In3Al2As3P2 [R3m]
functional: rev-vdW-DF2
hole mass (harmonic mean over directions): 0.113 m_e

Cs2Sr2PBi [P4mm]
functional: LDA (VWN)
hole mass (harmonic mean over directions): 0.744 m_e

Bi3ScS3Te3 [Pm]
functional: r²SCAN+D3(BJ)-ATM
hole mass (harmonic mean over directions): 0.307 m_e

CuAlSTe [I2_12_12_1]
functional: SCAN
remark: doubtful
hole mass (harmonic mean over directions): 0.391 m_e